Formula	Symmetry	System	Method	Elastic-constant Debye temperature TD [K]
Ge1 Li2 Pb1 S3 Se1	Cm	-	DFT-PBEsol	247.0
Al5 Cu1 Rh2	Pm	-	DFT-PBEsol	486.2
Ag8 Au1 Cu3	C2/m	-	EAM (force field)	245.4
Al3 Cu1 Lu2	Cm	-	DFT-HSE06	341.4
Ag1 Al2 Br1 O3	Cm	-	DFT-HSE06	297.6
As1 Au1 Sr2	R-3m	-	PET-MAD-S 1.6 (machine-learned potential)	186.5
Ge1 P1 Rb1	R3m	-	DFT-PBEsol	282.4
Ag2 Cs2 S4 Th1	C2/m	-	DFT-PBEsol	200.4
Be1 Br3 Cs1	C2/m	-	PET-OMat-S (machine-learned potential)	94.88
Si1 Zn2	Immm	-	DFT-PBEsol	215.8
P1 Sb3 Ti4	Cmmm	-	DFT-r2SCAN	361.3
Ag1 Se1 Tl1	Pnma	-	DFT-PBEsol	145.0
Be4 Cd3 S6 Se1	R3m	-	DFT-PBEsol	349.9
Ba1 O6 Se1 Sr1 Zn1	F-43m	-	MACE-MPA-0+D3(BJ) (machine-learned potential)	470.7
α-CdSO4	Pmn21	pressure: 4 GPa	DFT-r2SCAN	387.8
Na1 Nb1 S3	R-3	-	SOGGA11	269.5
Cu1 Pd1	P-6m2	-	DFT-r2SCAN	324.1
Cu2 S2 Sn1 Te2 Zn1	Fmm2	-	DFT-PBEsol	242.9
Ag1 Cs1 O2 Rb4 Te1	P4/mmm	-	MACE-MPA-0 (machine-learned potential)	151.5
Sc2SbSe	P4/mmm	-	DFT-PBEsol	339.2
Cd1 Pb1 S4 Sn2	C2/m	-	DFT-PBEsol	237.7
Al1 N1 Zr2	R-3m	-	DFT-r2SCAN	505.0
InBiTe2	C2/m	-	MACE-MPA-0 (machine-learned potential)	103.9
Al1 Na1 Se4 Si1	I-4	-	HSE12	212.7